Simulation summary

At the GGA-PBEsol level, a neutral vacancy on the oxygen sublattice (site 1 of 3) in orthorhombic Ti3HfO8 in Cmmm (24-atom cell, chemical potentials of the pure elements) shows a formation enthalpy of 5.19 eV. According to GGA-PBEsol, a neutral vacancy on the sulfur sublattice in pyrite-type NiS2 (Ni-rich limit, 24-atom supercell) has a formation enthalpy of 0.58 eV. According to rSCAN, a neutral scandium-on-indium antisite in orthorhombic InSc2N3 in Immm (30-atom cell, chemical potentials of the pure elements) (remark: doubtful: it includes the strain energy of another functional's geometry) has a formation enthalpy of -4.68 eV. According to GGA-PBE, neutral interstitial carbon in face-centered cubic Ir (27-atom cell, chemical potentials of the pure elements) (remark: doubtful: it includes the strain energy of another functional's geometry) has a formation enthalpy of 2.95 eV.